DFT results

NbMo3S8 (Cm, monoclinic), two-dimensional structure, 2 layers; HSE12s; vacuum work function: 6.2 eV